Calculated properties

r²SCAN+rVV10 with HSE06 band edges predicts that F_{O} in L-antimony(III) oxyfluoride (under the most favorable growth conditions for the defect) has a ΔE_f(q = +1) with the Fermi energy at the VBM of -1.46 eV, a ΔE_f(q = 0) with the Fermi energy at the VBM of 1.33 eV and a ΔE_f(q = -1) with the Fermi energy at the VBM of 4.27 eV.

r²SCAN+U predicts that NiAu2GaO4 (space group P-3m1) has a modulus of the gold nuclear quadrupole coupling e²Qq/h of 236 MHz and a highest-frequency Au NQR line of 118 MHz.

r²SCAN + SOC predicts that InVBr2F (space group P4/mmm) has a magnetocrystalline anisotropy K of -0.051 MJ/m³ and an E_MCA of -0.038 meV per magnetic atom.

HSE06 + SOC predicts that conduction-band electrons in LaPdP (space group P63/mmc) has a (S²σ/τ)_max at T = 300 K of 0.96 ×10¹⁰ W/(m K² s).

r²SCAN + SOC gives electrons in CH4LiO3P (space group P21/c) an absolute Seebeck coefficient S(T = 900 K) at doping level N = 1e+21 cm⁻³ of -46 μV/K.

DFT (r2SCAN) predicts that Cu2InAlSe3S (space group P1) has a S a-axis RMS displacement at 298 K of 0.097 angstrom, a u_rms(S) along b at 298 K of 0.100 angstrom and a root-mean-square displacement of sulfur along the c axis at 298 K of 0.094 angstrom.

DFT (r2SCAN) gives Cu2ZnSnS4 (space group Pmn21) an effective mass of the hole polaron of 0.78 m_0.

DFT (r2SCAN) predicts that Ta3V3Ir2 (space group R32) has an EFG V_zz (Ir) of 0.44 ×10²¹ V/m², an Ir quadrupolar asymmetry parameter η_Q of 0.00, a modulus of the iridium nuclear quadrupole coupling e²Qq/h of 8.73 MHz and a highest-frequency Ir NQR line of 4.36 MHz.

r²SCAN+rVV10 with HSE06 band edges gives a film of W (110) on orthorhombic perovskite-structured LaScO3 (010) a Schottky barrier to the conduction band of 2.25 eV.

HSE06 + SOC predicts that IrSi3P3 (space group P21) has a n_i(900 K) of 1.1e+15 cm^-3.

GW (G₀W₀@r²SCAN) gives PZT 50/50 (Pb2ZrTiO6) (space group P4mm) a computed E_gap of 3.26 eV.

DFT (r2SCAN) predicts that the (P_{Ge} + F_{O}) complex in α-quartz germania (space group P3121) has a binding energy E_b for (F_{O}-P_{Ge})^{••} formed from F_{O}^{•} + P_{Ge}^{•} (positive if bound) of -0.54 eV.

DFT (r2SCAN) gives TiRuIrAl (space group F-43m) a computed smallest direct gap including spin–orbit coupling (SOC) of 0.48 eV.

DFT (r2SCAN) gives the 197Au Mössbauer resonance in Sc4Au2ZnGa (space group R-3m) a ΔE_Q(Au) of 0.21 mm/s, an EFG V_zz (Au) of 2.01 ×10²¹ V/m² and an Au quadrupolar asymmetry parameter η_Q of 0.00.

DFT (r2SCAN) predicts that the 197Au Mössbauer resonance in Hf2AuP (space group R-3m) has a ΔE_Q(Au) of -3.83 mm/s, an EFG V_zz (Au) of -36.1 ×10²¹ V/m² and an Au quadrupolar asymmetry parameter η_Q of 0.00.

r²SCAN + SOC predicts that holes in the valence band of hexaindium heptasulfide (In6S7) (space group P21/m) (remark: The undoped crystal's own electrons and holes change the coefficient by 10 μV/K or more up to 10¹⁸ per cm³ at 600 K and up to 10¹⁹ at 900 K, and the second set's often at heavier doping and lower temperature too. Those values, of which some even have their sign reversed, hang on the gap, and on giving electrons and holes the same relaxation time. r2SCAN usually makes a gap too narrow. HSE06 gives these bands a gap of 0.81 eV) has an absolute Seebeck coefficient S(T = 900 K) at doping level N = 1e+18 cm⁻³ of -18 μV/K.

DFT (r2SCAN) gives Ba4TiIrO8 (space group Cmmm) a modulus of the iridium nuclear quadrupole coupling e²Qq/h of 575 MHz and a highest-frequency Ir NQR line of 320 MHz.

r²SCAN+U gives FeCr2IrO8 (space group Cmmm) an EFG V_zz (Ir) of -18.8 ×10²¹ V/m², an Ir quadrupolar asymmetry parameter η_Q of 0.75, a modulus of the iridium nuclear quadrupole coupling e²Qq/h of 370 MHz and a highest-frequency Ir NQR line of 202 MHz.

DFT (r2SCAN) gives the 193Ir Mössbauer resonance in Co6RhIr (space group P-6m2) a ΔE_Q(Ir) of 0.06 mm/s, an EFG V_zz (Ir) of 0.38 ×10²¹ V/m² and an Ir quadrupolar asymmetry parameter η_Q of 0.00.

DFT (r2SCAN) predicts that NiPtZn6 (space group Fmmm) has an EFG V_zz (Pt) of -11.6 ×10²¹ V/m² and a Pt quadrupolar asymmetry parameter η_Q of 0.16.

r²SCAN + SOC predicts that holes in the valence band of Ni2W(CN)8 (space group I4/mcm) (remark: The undoped crystal's own electrons and holes change the coefficient by 10 μV/K or more up to 10¹⁸ per cm³ at 900 K, and the second set's often at heavier doping and lower temperature too. Those values hang on the gap, and on giving electrons and holes the same relaxation time. r2SCAN usually makes a gap too narrow) has an absolute Seebeck coefficient S(T = 600 K) at doping level N = 1e+21 cm⁻³ of 63 μV/K.

HSE06 + SOC gives SrPd3O4 (space group Pm-3n) an intrinsic thermopower at 300 K of -171 μV/K, an intrinsic thermopower at 600 K of -92 μV/K and an intrinsic thermopower at 900 K of -52 μV/K.

hybrid DFT (HSE06) predicts that Zn_{C} in carbon (C) (space group Fd-3m) (remark: further charges may be stable) has a (+1/0) donor level above the valence band of 1.05 eV, a (+1/0) donor level below the conduction band of 4.26 eV, a (0/−1) acceptor level above the valence band of 1.96 eV, a (0/−1) acceptor level below the conduction band of 3.34 eV, a (−1/−2) double acceptor level above the valence band of 3.07 eV and a (−1/−2) double acceptor level below the conduction band of 2.23 eV.

DFT (r2SCAN) gives Y5Pd2Au (space group I4/mcm) a modulus of the gold nuclear quadrupole coupling e²Qq/h of 71.9 MHz and a highest-frequency Au NQR line of 35.9 MHz.

r²SCAN with HSE06 band edges gives F_{O} in Ba3In2O6 (space group I4/mmm) (4e (0, 0, 0.3), under optimal growth conditions for forming this defect) (remark: further charges may be stable) a formation energy for E_F in the middle of the band gap of -0.40 eV.

r²SCAN + SOC gives CoRuIr6 (space group P4/mmm) a cobalt orbital moment m_orb for S ∥ a of 0.079 Bohr magnetons, a ruthenium orbital moment m_orb for S ∥ a of 0.020 Bohr magnetons, a Co orbital magnetic moment (spin quantization axis along c) of 0.062 Bohr magnetons and a Ru orbital magnetic moment (spin quantization axis along c) of 0.011 Bohr magnetons.

r²SCAN+rVV10 predicts that hexagonal CuS (0001)/cubic Rb2Se (111) (remark: this method failed a lab check: work of separation) has an ideal work of separation (W_sep) of 0.40 J/m2.

DFT (r2SCAN) gives Y3Ni8Pt (space group R3m) an EFG V_zz (Pt) of -0.67 ×10²¹ V/m² and a Pt quadrupolar asymmetry parameter η_Q of 0.00.

DFT (r2SCAN) gives the 193Ir Mössbauer resonance in Mg2Ir2Sn (space group C2/c) a ΔE_Q(Ir) of -3.18 mm/s, an EFG V_zz (Ir) of -20.4 ×10²¹ V/m² and an Ir quadrupolar asymmetry parameter η_Q of 0.26.

r²SCAN with HSE06 band edges gives Cl_{O} in Ca9CdO10 (space group C2/m) (8j position, fractional coordinates 0.25, 0.1, 0.25, at the defect's most favourable allowed chemical potentials) (remark: further charges may be stable) a ΔE_f(q = +1) with the Fermi energy at the VBM of -0.91 eV.

DFT (r2SCAN) gives the (La_{Hf} + Al_{Si}) complex in hafnium silicate (HfSiO4) (space group I41/amd) (remark: Al_Si–La_Hf can rearrange into a lower defect) a binding energy E_b for (Al_{Si}-La_{Hf})^{×} formed from Al_{Si}^{×} + La_{Hf}^{×} (positive if bound) of -0.02 eV.

r²SCAN+rVV10 shifted to the HSE06 gap predicts that (O2)FeF6 (space group P-1) has a n(0) of 1.97, an ion-clamped dielectric constant of 3.92, a RI at 589 nm of 2.13, an optical birefringence (λ → ∞) of 0.422, a birefringence at 589 nm of 0.619 and an E_onset (direct absorption, α = 1/μm) of 2.75 eV.